Computed values

Task: estimate the r²SCAN ΔSCF result for a Zn atom (neighbours O at 1.93, 1.95 and 1.96 Å; H at 1.68 Å; nearest metal Ga at 3.05 Å; 1.68 Å from the defect) at an O vacancy holding one H (charge -1; as H on metal; the missing O was bonded to 2 In, 1 Ga and 1 Zn; nearest metals Zn at 1.9 Å, In at 2.3 Å, In at 2.3 Å, Ga at 2.5 Å and In at 3.4 Å) in amorphous In-Ga-Zn oxide (In:Ga:Zn = 1:2:1) (remark: not checked against measurements; a learned potential made the glass; it may ionize in a larger cell; metals trap two of the electrons, and in HSE06 such forms are almost never as stable as charge +1; without the cell's charged background, about 0.2 eV higher per unit of positive charge).
Answer: ΔEB(Zn 2p) with respect to the pristine-film Zn average -0.03 eV

Q: What does r2SCAN meta-GGA give for Bi on Sc's site in Al3Sc (Pm-3m) (rich limits set by the pure elements or spontaneous vacancies, ignoring other compounds) (remark: not checked against measurements)?
A: The solution energy of Bi under Al-rich conditions, relative to bulk Bi is 3.12 eV and the solution energy of Bi under Sc-rich conditions, relative to bulk Bi is 5.09 eV.

Task: estimate the HSE06 hybrid DFT result for La_C in cubic diamond (carbon) (neutral, 1 unpaired electron) (remark: rough, as its electronic state depends on the k-points).
Answer: dNN(La–C) 1.94 Å and 2nd to 4th shortest La–C interatomic distance 2.04 Å

Q: What does rev-vdW-DF2 give for an ordered monolayer of the phosphonic acid C6H7O3P (R-PO(OH)2 → RPO3* + H2, R = phenyl) on bare Al(111) surface (4.84 molecules per nm², 2 per cell) (remark: this kind of calculation missed its lab check; such changes were mostly too negative; a thicker slab binds a little more weakly; the molecules pull a cation off the surface, and may etch it)?
A: The work function change upon coating is -1.79 eV.

Q: What does optB88-vdW//rev-vdW-DF2 give for the reaction AlH(CH3)2* → Al(CH3)2* + H* on Al-terminated γ-TiAl(110) precovered with 4.4 N(CH3)2 per nm² (1.37 nm² cell) (remark: the same calculation in rev-vdW-DF2 missed its lab check on clean surfaces' barriers; the layer rearranges into a higher form than its reference, and a lower one may exist)?
A: The reverse activation barrier from the separately adsorbed products is 1.02 eV, the saddle-point energy with respect to the gaseous reactant is -0.75 eV and the ΔETS relative to the clean surface (gas-phase reference for both) is 0.70 eV.

Task: estimate the PBEsol ΔSCF on r²SCAN+rVV10 geometries result for an N atom (bonded to 2 C and Si) of intact adsorbed SiH2(NMe2)2 on hydroxylated monoclinic HfO2(-111), with 2.3 terminal OH and 2.3 bridging OH per nm² (coverage 0.76 per nm²) (remark: not checked against measurements; a bond of the surface opens).
Answer: core-level N 1s binding-energy shift (relative to N bonded to 2 C and Si in gaseous SiH2(NMe2)2) -0.72 eV

Q: What does HSE06 on r²SCAN geometries give for an O atom (bonded to 1 In, 1 Ga and 1 Zn; 3.23 Å from the defect) at interstitial H (charge -1; as a hydroxyl; nearest metals Ga at 2.3 Å, Ga at 2.6 Å, Zn at 2.6 Å, Ga at 2.7 Å and In at 2.9 Å) in amorphous In-Ga-Zn oxide (In:Ga:Zn = 3:2:1) (remark: such values missed their lab check; a learned potential made the glass; it may ionize in a larger cell; metals trap two of the electrons, and in HSE06 such forms are almost never as stable as charge +1)?
A: The nuclear quadrupole coupling constant C_Q of ¹⁷O is -4.05 MHz.

Task: estimate the r²SCAN-D4/SMD//B3LYP-D4 result for the aqueous cleavage of the Si-O bond of Si(OH)2F-OSiH3 (a cluster model of SiO2) by HF (6 further explicit waters, etchant at 1 mol/L, associative path) (remark: this method missed its lab check).
Answer: relative Gibbs energy of the post-reaction complex (25 °C, separated reactants as zero) 11.4 kJ/mol

Q: What does PBEsol on HSE06 geometries give for a nearest-neighbor Y_Al–Va_Al pair in aluminum nitride (charge -1, spin 1, about Cs symmetry, nucleus: Al with 4 N at 1.78 to 1.92 Å, 3.14 Å from the atom with the most spin, mean of 2 alike) (remark: the isotropic part lacks core polarization)?
A: The ²⁷Al isotropic hyperfine coupling constant is -4.11 MHz and the axial part b of the aluminum-27 hyperfine interaction (A∥ = A_iso + 2b) is 0.45 MHz.

Task: estimate the optB88-vdW//rev-vdW-DF2 result for the reaction PCH3* → CH3* + P* on Al/Cu-terminated η2-CuAl(001) (axes b < c < a) (remark: the same calculation in rev-vdW-DF2 missed its lab check).
Answer: activation energy from the adsorbed reactant 1.11 eV

Task: estimate the PBEsol on HSE06 geometries result for a nearest-neighbor F_O–Hf_Al pair in α-alumina (charge -1, spin 1/2, about C1 symmetry, nucleus: F with 1 Al at 1.76 Å and 1 Hf at 2.11 Å, part of the defect, 2.11 Å from the atom with the most spin).
Answer: spin-up minus spin-down electron count in the atom's Voronoi cell 0.068 electrons

Q: What does LC-ωPBE-D3(BJ)/SMD//B3LYP-D4 give for GeH₂(OH)-GeH₃ as a germanium cluster model, Ge-Ge bond oxidized by H₂O₂(aq) with F⁻(aq) (3 further explicit waters, etchant at 1 mol/L, its parts already together, one-step oxidation) (remark: this method missed its lab check; the change with temperature is unreliable; ωB97M-V's barriers for Ge and SiGe are far above those from measured etch rates)?
A: The log10 of the pseudo-first-order Eyring rate constant per bond in s⁻¹ at 80 °C and 1 mol/L preassociated etchant is -11.7.

Task: estimate the harmonic transition-state theory on r²SCAN+rVV10//rev-vdW-DF2 result for Al(CH₃)F₂(ads) → Al(CH₃)F(ads) + F(ads) on the Rh(100) surface (remark: the same calculation in rev-vdW-DF2 missed its lab check on barriers).
Answer: log10(k1/s⁻¹), forward step, T = 200 °C 4.1, log10(k1/s⁻¹), forward step, T = 300 °C 5.7, log10(k1/s⁻¹), forward step, T = 400 °C 6.8, log₁₀(k_−1/s⁻¹), reverse step, per site with θ = 1 for each reacting adsorbate, T = 300 °C 8.4 and log10 of the reactive uptake coefficient per gas-surface collision at T = 300 °C 0.0

Task: estimate the harmonic transition-state theory on RPBE//rev-vdW-DF2 result for (CH₃)₃CNH₂* → CH₃C(CH₂)(CH₃)NH₂* + H*, Ru(0001), 3.1 Me-amd nm⁻² precoverage (1.59 nm² cell, Me-amd: N,N'-dimethylacetamidinate) (remark: may be too fast, as any rise to the separated fragments isn't counted).
Answer: log₁₀ of the reaction probability per gas-surface collision at 300 °C, without blocking by the layer -35.7

Q: What does HSE06-D3(BJ)//r²SCAN+rVV10 give for the etch step (*N)2(*NH)Si(NH2) + HF(g) + H2O(g) → (*N)2(*NH)SiF + H2O(g) + NH3(g) (HF replacing NH2, with H2O as the proton's relay) on amorphous Si₃N₄ substrate covered with NH₂ at 4.3 per nm² and NH at 4.3 per nm² (at the Si that starts bonded to N at 1.71, N at 1.71, N at 1.81 and N at 1.85 Å, whose 1.71 Å bond breaks, 1.16 nm² cell) (remark: not checked against measurements; one patch of a glass that a learned potential made; one site of one small amorphous model; the surface is metastable, as it has a lower form)?
A: The combined adsorption energy E_ads of both molecules in the pre-reaction complex (negative if favourable) is -1.69 eV.

Task: estimate the HSE06 hybrid DFT result for a silicon monovacancy near the interface of Si₃N₄ with the (001) face of silicon (2.5 Å into the Si from interface 1, at a site bonded to 4 Si) (remark: one site in one model; includes a wider rearrangement of the stack; the carrier is trapped on other atoms nearby; its rebonding leaves an atom further out short of a bond; not converged with the cell's size; this method missed its lab check).
Answer: defect effective U parameter centered on charge state 0 0.22 eV and defect effective U parameter centered on charge state -1 0.35 eV

Q: What does G0W0@ωB97X-D3(BJ)//ωB97X-D3(BJ) give for gaseous SnCl3I (name: trichloroiodotin) (remark: not checked against measurements)?
A: The binding energy of occupied level 2 counted down from the HOMO, degenerate levels counted once is 11.9 eV, the binding energy of occupied level 3 counted down from the HOMO, degenerate levels counted once is 12.2 eV, the binding energy of occupied level 4 counted down from the HOMO, degenerate levels counted once is 12.6 eV, the binding energy of occupied level 5 counted down from the HOMO, degenerate levels counted once is 13.6 eV, the binding energy of occupied level 6 counted down from the HOMO, degenerate levels counted once is 14.1 eV and the binding energy of occupied level 7 counted down from the HOMO, degenerate levels counted once is 17.2 eV.

Q: What does HSE06 hybrid DFT give for a nearest-neighbor Ca_Ga–Va_O pair in beta-gallium oxide (charge +3, spin 1, on the Ga site with 4 O at a mean 1.84 Å and the O site with 3 Ga at a mean 1.91 Å, about C1 symmetry, nucleus: O with 3 Ga at 1.85 to 1.98 Å, 2.59 Å from the atom with the most spin)?
A: The principal component of A(¹⁷O) with the smallest absolute value is -2.74 MHz, the ¹⁷O principal hyperfine coupling constant (middle by magnitude) is -2.85 MHz, the principal component of A(¹⁷O) with the largest absolute value is -30.5 MHz and the core correction A1c to the ¹⁷O Fermi-contact hyperfine coupling is 7.78 MHz.

Task: estimate the r2SCAN meta-GGA result for a nearest-neighbor C_Ge–S_Ge pair in germanium (at the measured lattice, charge 0, C3v symmetry).
Answer: average distance between the defect C and its 3 neighbouring Ge atoms in a supercell of 64 lattice sites sampled at a single k-point 1.947 Å, average distance between the defect S and its 3 neighbouring Ge atoms in a supercell of 64 lattice sites sampled at a single k-point 2.405 Å and total spin magnetic moment 0 Bohr magnetons

Task: estimate the HSE06-D3(BJ)//r²SCAN+rVV10 result for the reaction Si(OEt)4 → Si(OEt)3* + OEt* (dissociative adsorption) on Si(100) p(2×2) with buckled dimers and no adsorbates (1.18 nm² cell) (remark: its k-points omit Γ, so the gap may be too wide).
Answer: calculated band gap of the thin slab before the reaction step (surface states included) 0.80 eV, E_HOMO − E_vac of the slab before the reaction step -5.50 eV, lowest unoccupied orbital energy of the unreacted slab on the vacuum scale -4.70 eV, calculated band gap of the thin slab at the transition state (surface states included) 1.00 eV and calculated post-reaction bandgap of the thin slab with surface states included and the products still adsorbed 1.01 eV

Task: estimate the rev-vdW-DF2 result for the splitting of surface-bound Si₃H₈ into adsorbed SiH₃SiHSiH₃ and one hydrogen adatom on the silicon-terminated (101̄2) face of NbSi₂ precovered with 5.2 iodine atoms per square nanometer (1.53 nm² cell) (remark: the layer rearranges into a higher form than its reference, and a lower one may exist).
Answer: transition-state Si–H bond length for the bond being broken 1.85 Å, magnitude of the imaginary frequency at the transition state in the rigid-slab approximation 340 cm⁻¹, q_Bader(ads) at the TS -0.32 e and zero-point energy correction to the forward activation energy -0.05 eV

Q: What does PBEsol ΔSCF on r²SCAN+rVV10 geometries give for an F atom (bonded to Si of the surface) of adsorbed atomic F on α-cristobalite SiO2(101) with 4.9 single silanols per nm² (coverage 0.61 per nm²) (remark: not checked against measurements; at best metastable, as a reacted form is lower; a bond of the surface opens)?
A: The F 1s binding energy shift relative to F bonded to H in gas-phase HF is -2.01 eV.

Task: estimate the HSE06 hybrid DFT result for a Hf atom (bonded to 6 O at 2.01 to 2.23 Å; 2.3 Å from the defect's centre; 0.4 Å into the amorphous HfO2 from the interface) at an O vacancy (charge 0; 0.9 Å into the amorphous InGaZnO4 from the interface) in a stack of a-HfO₂-coated a-InGaZnO₄ (remark: one small model of the interface).
Answer: net charge on Hf from ground-state IAO population analysis 1.51 e

Task: estimate the HISS result for Ni on Ti's site in rutile TiO2 (P42/mnm) (net spin 2 μB at charge +2 and 1 μB at charge +1) (remark: the same atoms are lower as another defect; the spin is unsure; one charge is never the lowest (negative U); depends on the cell's size; from an extrapolated curve; such barriers missed their lab check, and real ones can be far lower).
Answer: height of the crossing point above the initial-state minimum in the configuration coordinate diagram, electron capture at q = +2 1.25 eV

Task: estimate the LAK on r²SCAN geometries result for an O atom (bonded to 4 In at 2.11 to 2.17 Å) in amorphous InGaZnO_x (In/Ga/Zn molar ratio 10/1/1) (defect-free, quenched sample 7) (remark: such values missed their lab check; a learned potential made the glass).
Answer: nuclear quadrupole coupling constant C_Q of ¹⁷O -1.19 MHz

Task: estimate the r²SCAN+rVV10 result for a substrate-free ZrO₂ film 6 cation layers thick, cut parallel to the (101) plane of the tetragonal P42/nmc crystal (indexed on a 3.6 × 3.6 × 5.2 Å cell, bare, doped with 2 Sc for Zr and 1 O vacancy per 45 Å² cell, dopants in the outermost cation layer) (remark: not checked against measurements).
Answer: avg. effective CN of Sc 5.45, average Sc bond length 2.138 Å, mean Sc Bader charge 2.12 e, smallest scandium–scandium spacing 3.41 Å, shortest Sc–V_O distance 2.18 Å and average bond vector change in regions remote from the dopants 0.01 Å

Q: What does PBEsol on r²SCAN geometries give for Nb diffusing by the vacancy mechanism in tungsten (#223) (on W's site, paired with a vacancy of W) (remark: not checked against measurements)?
A: The energy barrier for migration parallel to [100] is 3.04 eV, the upper bound on the 3D migration barrier is 3.24 eV, the highest transition-state energy among the impurity hops, referenced to the ground-state impurity–vacancy complex is 0.88 eV and the vacancy–solute binding energy, positive for attraction is 0.13 eV.

Task: estimate the PBEsol on HSE06 geometries result for a nearest-neighbor La_Zr–Va_O pair in HZO (#7) (polar orthorhombic phase, Hf and Zr in alternate (001) planes, charge 0, spin 1/2, on the O site with 1 Hf and 2 Zr at a mean 2.11 Å, about C1 symmetry, nucleus: Hf with 7 O at 2.03 to 2.26 Å, 3.51 Å from the atom with the most spin).
Answer: spin-up minus spin-down electron count in the atom's Voronoi cell 0.008 electrons

Q: What does LAK on r²SCAN geometries give for an O atom (bonded to 1 In, 1 Ga and 1 Zn at 1.80 to 2.12 Å) in amorphous InGaZnO_x (In/Ga/Zn molar ratio 1/4/1) (defect-free, quenched sample 3) (remark: such values missed their lab check; a learned potential made the glass)?
A: The nuclear quadrupole coupling constant C_Q of ¹⁷O is 5.15 MHz.

Task: estimate the r2SCAN meta-GGA result for an O atom (bonded to 3 Zn; to 1 In and 3 Zn without the defect; 1.69 Å from the defect) at interstitial H (charge -1; as a hydroxyl; nearest metals Zn at 2.5 Å, Zn at 2.6 Å, Zn at 2.6 Å, Zn at 2.7 Å and In at 2.7 Å) in amorphous InZnO_x (In/Zn = 1/5) (remark: not checked against measurements; a learned potential made the glass; it may ionize in a larger cell; metals trap two of the electrons, and in HSE06 such forms are almost never as stable as charge +1; includes a lasting rearrangement of the glass; without the cell's charged background, about 0.2 eV higher per unit of positive charge; with the core hole its sign may differ).
Answer: initial-state ΔBE(O 1s) vs. the O mean in the defect-free film -0.32 eV and initial-state oxygen 1s core-electron binding energy minus that of the same atom without the defect -0.89 eV

Task: estimate the r²SCAN with a full core hole result for an O atom (neighbours Zn at 1.91 Å (which has 3 O), Zn at 1.98 Å (4 O), Zn at 2.10 Å (4 O), In at 2.36 Å (5 O); 2.61 Å from the defect) at an O vacancy (charge 0; the missing O was bonded to 2 In and 2 Zn; nearest metals Zn at 1.8 Å, In at 2.2 Å, In at 2.2 Å, Zn at 2.4 Å and Zn at 3.1 Å) in amorphous InZnO_x (In/Zn = 1/3) (remark: such values missed their lab check; a learned potential made the glass; it may ionize in a larger cell).
Answer: O K-edge NEXAFS onset shift referenced to the same atom without the defect -0.31 eV and shift in the center of gravity of the O K-edge absorption relative to the same atom without the defect -0.02 eV

Q: What does r²SCAN + Landauer transport give for Ni at the Σ3 (111)[1-10] symmetric tilt grain boundary (coherent twin) in fcc Cu (substituting for Cu, 6.02 solute atoms per nm²) (remark: this method missed its lab check on pure metals' clean boundaries; the solute hardly binds there; the solute's site lies off the boundary plane; may not be converged)?
A: The increase in resistance-area product over the clean boundary is 0.139 fΩ m², the area-specific resistance is 0.164 fΩ m², the 1 − T̄ (T̄ = mean electron transmission probability) is 15.5 % and the ballistic Landauer conductance per unit area is 0.9429 ×10¹⁵ S/m².